* AlI on Al/Co-terminated CoAl(110) with 5.5 preadsorbed P atoms/nm², in-plane cell area 0.91 nm²: rev-vdW-DF2 (remark: the program warned about an electronic state) shortest Al-Co distance (adsorbate Al, surface Co) 2.45 Å, shortest bond between an Al atom of the adsorbate and an Al atom of the surface 2.57 Å, shortest Al-P distance (adsorbate Al, surface P) 2.91 Å, aluminum–iodine bond length in the adsorbate 2.48 Å